DFT results

| Compound | System | Theory | Remark | ΔEB(In 1s, initial state) with respect to the pristine-film In average [eV] | In 1s binding energy shift without final-state effects, relative to the same atom in the absence of the defect [eV] |
|---|---|---|---|---|---|
| amorphous InGaZnO4 (cooled at 3 K/ps) | In atom (bonded to 6 O; 3.29 Å from the defect) at interstitial H (charge +1; as a hydroxyl; nearest metals Zn at 2.4 Å, Zn at 2.5 Å, In at 2.6 Å, Ga at 2.9 Å and In at 3.0 Å) | r2SCAN | not checked against measurements; a learned potential made the glass; includes a lasting rearrangement of the glass; without the cell's charged background, about 0.2 eV higher per unit of positive charge; with the core hole its sign may differ | 0.02 | 0.25 |